First-principles data

When a (001) slab of CsHg2GaSe4 (ca. 9 Å thick, in the ordered crystal's own setting, outermost Hg sites occupied by Cu) is calculated with DFT (r2SCAN), the largest spin moment on one atom is 0.224 μB.
We ran DFT (r2SCAN) on the (010) surface plane of Mn2TiSe4 in Cm, No. 8 (3.5 Å thick layer) and found that its largest spin moment on one atom is 4.479 μB.
We ran AK13 on BaAgCrTe3 in P21/m, No. 11 and found that its largest spin moment on one atom is 3.600 μB.
When Ba2CoSi2O7 in C2/c is calculated with PBEsol+SOC, the largest spin moment on one atom is 2.535 μB and the largest orbital moment on one atom, in size is 0.166 μB.